Computed values

Calculations on O6 Si2 Zr1 (No. 5) with DFT-PBEsol yield a theoretical band gap of 5.2 eV.
With rev-vdW-DF2, we obtain for Ga1 Ge2 Sc1 Te5 (No. 156) (remark: doubtful) a lattice constant c of 17.05 Å.